Simulation summary

- Cd2Hg2SSe3 (P3m1): GGA-PBEsol cell volume per atom 27.6 Å³ per atom
- ilmenite zinc metastannate: GGA-PBEsol cell volume per atom 11.4 Å³ per atom